DFT results

When monoclinic tantalum molybdenum carbide Ta2Mo2C3 [C2/m] is calculated with r²SCAN, the volume is 11.9 Å³/atom.

We ran r²SCAN on orthorhombic GdIr intermetallic [Cmcm] and found that its shear modulus is 35 GPa and its Young's modulus is 95 GPa.

When orthorhombic sodium gold phosphide Na2AuP [Cmcm] is calculated with strained cells' levels (r²SCAN, without spin-orbit coupling), the holes' deformation potential is 2.3 eV.

We ran r²SCAN on the (10-12) surface of hexagonal BaGa2O4 (barium gallate) [P63] and found that its surface energy is 1.19 J/m2.